formula	case	functional	remark	Bader charge of the reacting Ru atom at the transition state [e]	Bader charge of the reacting Hf atom at the transition state [e]	Bader charge of the reacting N atom at the transition state [e]
bare Ru(0001) surface	reaction HfCp(NMe2)3 → Hf(C5H5)(NMe2)2* + NMe2* (HfCp(NMe2)3 = (cyclopentadienyl)tris(dimethylamido)hafnium), 1.01 nm² supercell	r2SCAN+rVV10	crowded by its periodic images	0.08	2.12	-1.12